Calculated properties

Compound; Space group; System; Functional; Result; expt.
orthorhombic InGaSeTe; Ima2; biaxially strained by +1.5% in the (001) plane, cell otherwise fixed; PBE; "mean nearest-neighbor separation 2.746 Å; minimum distance from Te to its nearest neighbors 2.687 Å; distance from Te to its farthest first-shell neighbor 2.687 Å"; -
monoclinic GaInO3; Cm; -; PBEsol; average distance from the In site to its first coordination shell 2.124 Å; -
delta-Ni2Al3; -; -; PBE; "calculated density 4.743 g/cm^3; mean nearest-neighbor separation 2.446 Å; a-axis length 4.037 Å; unit-cell parameter c 4.918 Å; mean distance between the nickel site and the 11 closest atoms 2.553 Å"; density 4.76 g/cm³ (hexagonal), a = 4.036, c = 4.897 Å (D5_13)
monoclinic Zr4CoNi3Si4; Pm; -; MACE-MPA-0 (machine-learned potential); cell volume per atom 15.1 A^3/atom; -
tetragonal Fe2Co2PtNi3; P4mm; -2% axial strain in the [001] direction; PBE; "density of states N(E) averaged over approximately EF ± 0.2 eV 0.704 states/eV per atom; spin polarisation in the vicinity of the Fermi level -51.82 %; maximum site-projected spin moment 2.911 Bohr magnetons; strain-induced change in total energy 2.315 meV/atom; stress along the uniaxial loading direction (positive for tension) -2.986 GPa"; -
hexagonal Na2Mn3TaO8; P63mc; -; PBE+U; ΔEf -2.27 eV atom⁻¹; -
Cr3Ge; Pm-3m; -2.25% biaxial strain in the (111) plane, other dimensions held; r2SCAN; "density of states N(E) averaged over approximately EF ± 0.2 eV 1.075 states/eV per atom; average Fermi velocity 2.840 10⁵ m/s; strain-induced change in total energy 22.84 meV/atom; mean biaxial stress (tension positive) -14.00 GPa"; -
rhombohedral AlGaN2; R-3m; -; PET-OMAD-S+D3(BJ) (machine-learned potential); "Voigt–Reuss–Hill shear modulus 169.9 GPa; Young's modulus (Voigt–Reuss–Hill average) 421.3 GPa; elastic modulus C11 555.8 GPa; elastic modulus C12 150.7 GPa; elastic modulus C13 107.9 GPa; elastic modulus C33 583.8 GPa"; -